We ran LDA on CdS2Se2Zn3 in P3m1 ((0001)-plane biaxial strain: -2.4%) and found that its average electron effective mass is 0.08 m_0.